Hg3Be2S5 (R3m, No. 160) by r2SCAN meta-GGA => hole mass (harmonic mean over directions) 0.268 m_e
C6Al2Cl10N2S4 (P-1, No. 2) by r2SCAN+rVV10 (remark: doubtful) => hole mass (harmonic mean over directions) 2.900 m_e
In2YAl2N5 (I-4m2, No. 119) by r2SCAN meta-GGA => hole mass (harmonic mean over directions) 0.772 m_e
C2H6Se6 (P21/c) by r2SCAN+D3(BJ)+SOC => hole mass (harmonic mean over directions) 2.065 m_e
KLiCrO4 (I-4, No. 82), +2% biaxial strain in the (001) plane, other dimensions held by r2SCAN meta-GGA (remark: doubtful) => hole mass (harmonic mean over directions) 6.188 m_e
BaCaMo2O8 (I-4, No. 82) by r2SCAN meta-GGA (remark: doubtful) => hole mass (harmonic mean over directions) 2.553 m_e
InYAl2N4 (P3m1, No. 156) by LDA (VWN) => hole mass (harmonic mean over directions) 0.479 m_e
anti-Ruddlesden–Popper Ca4Bi2O, +1.5% uniaxial strain along [100] by WC => hole mass (harmonic mean over directions) 0.170 m_e, energy relative to the unstrained cell 1.626 meV/atom, uniaxial stress, positive in tension 1.325 GPa
monoclinic AlNbO4, +1.5% uniaxial strain along [010], other dimensions held by HSE06 hybrid DFT (remark: doubtful) => hole mass (harmonic mean over directions) 2.949 m_e
wolframite-type MgMoO4 (P2/c, No. 13) by r2SCAN+rVV10 (remark: doubtful) => hole mass (harmonic mean over directions) 2.945 m_e
Ge7Si5 (Pm, No. 6) by SCAN => hole mass (harmonic mean over directions) 0.141 m_e
Sn2Pb2GeSTe4 (Imm2), +1% biaxial strain in the (001) plane, other dimensions held by r2SCAN meta-GGA => hole mass (harmonic mean over directions) 0.107 m_e, energy relative to the unstrained cell 1.932 meV/atom, mean in-plane stress, positive in tension 1.035 GPa
Sr2Si3O8 (C2/m, No. 12) by r2SCAN meta-GGA (remark: doubtful) => hole mass (harmonic mean over directions) 2.805 m_e
W2TiS5Te (Cm, No. 8) by r2SCAN+D3(BJ) (remark: doubtful: the gap is so narrow that the bands may be inverted) => hole mass (harmonic mean over directions) 1.283 m_e
Cd6SSe2Te3 (Pm, No. 6) by r2SCAN meta-GGA => hole mass (harmonic mean over directions) 0.235 m_e
Ga2HfO5 (Cmcm, No. 63) by vdW-DF3-opt2 (remark: doubtful) => hole mass (harmonic mean over directions) 1.389 m_e